First-principles data

The removal of one surface atom as SiI(g) on Si(110) with top-site H termination (one H per top Si atom) and 4.8 I per nm² substituted for H (1.25 nm² cell) was studied in HSE06//r²SCAN+rVV10 (remark: not checked against measurements; an upper bound), where its E_rem, lowest value among the sites found, any ligands sourced from the surface equals 4.84 eV. Within rev-vdW-DF2//r²SCAN+rVV10, the removal of one surface atom as CF4(g) on initially bare 4H-SiC(11-20) after adsorption of 29.8 F per nm² (1.07 nm² cell) (remark: not checked against measurements; a rebuilt layer, which a real surface needn't reach; an upper bound; not fully relaxed) is found to have an E_rem, lowest value among the sites found, any ligands sourced from the surface of 8.01 eV. The removal of one surface atom as Ru(g) on initially bare Ru(10-10), after adsorbing 1.1 F per nm² (0.92 nm² cell) was studied in r²SCAN+rVV10 (remark: not checked against measurements; an upper bound; its electronic state is in doubt; r2SCAN+rVV10's magnetism here may be an artefact), where its E_rem, lowest value among the sites found, any ligands sourced from the surface equals 7.91 eV. Within RPBE//r²SCAN+rVV10, the removal of one surface atom as Au(g) on Au(111) slab, initially bare, with F surface coverage of 1.1 atoms per square nanometre (0.87 nm² cell) (remark: not checked against measurements; an upper bound) is found to have an E_rem, lowest value among the sites found, any ligands sourced from the surface of 2.71 eV. The removal of one surface atom as CF4(g) on diamond(111), with one H on each top C atom, after replacing 18.3 H per nm² by F (0.88 nm² cell) was studied in rev-vdW-DF2//r²SCAN+rVV10 (remark: not checked against measurements; an upper bound; its electronic state is in doubt), where its E_rem, lowest value among the sites found, any ligands sourced from the surface equals 6.56 eV. Within RPBE//r²SCAN+rVV10, the removal of one surface atom as TiF4(g) on SrTiO3(001) (tetragonal, TiO2-terminated), bare before adsorption of 5.0 HF per nm² (1.21 nm² cell) (remark: not checked against measurements; a rebuilt layer, which a real surface needn't reach; an upper bound) is found to have an E_rem, lowest value among the sites found, any ligands sourced from the surface of 3.39 eV. Within r²SCAN+rVV10, the removal of one surface atom as SiO(g) on initially bare Si-Co-Si-trilayer-terminated CoSi2(111) after adsorption of 12.8 O per nm² (1.10 nm² cell) (remark: not checked against measurements; a rebuilt layer, which a real surface needn't reach; an upper bound) is found to have an E_rem, lowest value among the sites found, any ligands sourced from the surface of 4.94 eV. The removal of one surface atom as NH3(g) on initially unpassivated GaN(10-10) with hydrogen adsorbed to an areal density of 12.2 atoms/nm² (0.99 nm² cell) was studied in HSE06//r²SCAN+rVV10 (remark: not checked against measurements; an upper bound), where its E_rem, lowest value among the sites found, any ligands sourced from the surface equals 3.58 eV. The removal of one surface atom as SiO(g) on initially bare NiSi(010), in the setting Pnma, whose b is the shortest axis, after adsorbing 0.9 O per nm² (1.13 nm² cell) was studied in rev-vdW-DF2//r²SCAN+rVV10 (remark: not checked against measurements; a rebuilt layer, which a real surface needn't reach; an upper bound; the starting surface has a lower form), where its E_rem, lowest value among the sites found, any ligands sourced from the surface equals 3.75 eV. The removal of one surface atom as H2O(g) on amorphous Si2N2O (1.7 NH2, 3.4 OH, 3.4 NH per nm²) with 3.4 HCl per nm² adsorbed (1.18 nm² cell) was studied in RPBE//r²SCAN+rVV10 (remark: not checked against measurements; a rebuilt layer, which a real surface needn't reach; an upper bound; one patch of a glass that a learned potential made; the starting surface has a lower form), where its E_rem, lowest value among the sites found, any ligands sourced from the surface equals 1.00 eV. Within rev-vdW-DF2//r²SCAN+rVV10, the removal of one surface atom as GeH2(g) on Ge(100)-(2×1), with one H on each dimer atom, after adsorbing 0.8 HF per nm² (1.28 nm² cell) (remark: not checked against measurements; a rebuilt layer, which a real surface needn't reach; an upper bound) is found to have an E_rem, lowest value among the sites found, any ligands sourced from the surface of 3.25 eV. The removal of one surface atom as AlCl3(g) on hydroxylated α-Al2O3(1-102), with 4.1 terminal OH and 4.1 bridging OH per nm², after adsorbing 4.9 HCl per nm² (1.22 nm² cell) was studied in r²SCAN+rVV10 (remark: not checked against measurements; an upper bound; the starting surface has a lower form), where its E_rem, lowest value among the sites found, any ligands sourced from the surface equals 4.36 eV. The removal of one surface atom as SiH4(g) on H/Si0.5Ge0.5(100)-p(2×2) (buckled dimers) at 8.2 H nm⁻², from the clean surface (1.23 nm² cell) was studied in RPBE//r²SCAN+rVV10 (remark: not checked against measurements; a rebuilt layer, which a real surface needn't reach; an upper bound; one random arrangement of the alloy), where its E_rem, lowest value among the sites found, any ligands sourced from the surface equals 2.76 eV. Within r²SCAN+rVV10, the removal of one surface atom as Ti(g) on restructured form of adsorbate-free C54-TiSi2(001) after adsorbing 0.6 I per nm² (1.57 nm² cell) (remark: not checked against measurements; an upper bound) is found to have an E_rem, lowest value among the sites found, any ligands sourced from the surface of 6.86 eV. Within rev-vdW-DF2//r²SCAN+rVV10, the removal of one surface atom as Ag(g) on Ag(111) slab, initially bare, with F surface coverage of 1.2 atoms per square nanometre (0.86 nm² cell) (remark: not checked against measurements; an upper bound) is found to have an E_rem, lowest value among the sites found, any ligands sourced from the surface of 3.27 eV. The removal of one surface atom as Rh(g) on Rh(100) slab, initially bare, with Cl surface coverage of 10.5 atoms per square nanometre (1.15 nm² cell) was studied in RPBE//r²SCAN+rVV10 (remark: not checked against measurements; an upper bound; r2SCAN+rVV10's magnetism here may be an artefact), where its E_rem, lowest value among the sites found, any ligands sourced from the surface equals 4.92 eV. Within RPBE//r²SCAN+rVV10, the removal of one surface atom as NbCl(g) on initially clean (100) surface of NbN after 5.2 N per nm² have each been replaced by 3 Cl (0.78 nm² cell) (remark: not checked against measurements; a rebuilt layer, which a real surface needn't reach; an upper bound; the slab may be too thin) is found to have an E_rem, lowest value among the sites found, any ligands sourced from the surface of 4.03 eV. The removal of one surface atom as GaBr(g) on initially bare GaAs(110), after adsorbing 3.0 Br per nm² (1.35 nm² cell) was studied in HSE06//r²SCAN+rVV10 (remark: not checked against measurements; a rebuilt layer, which a real surface needn't reach; an upper bound), where its E_rem, lowest value among the sites found, any ligands sourced from the surface equals 2.55 eV. The removal of one surface atom as TiF4(g) on fluorinated anatase TiO2(001), with 4.7 terminal F per nm², after adsorbing 1.6 HF per nm² (1.28 nm² cell) was studied in HSE06//r²SCAN+rVV10 (remark: not checked against measurements; a rebuilt layer, which a real surface needn't reach; an upper bound), where its E_rem, lowest value among the sites found, any ligands sourced from the surface equals 2.57 eV.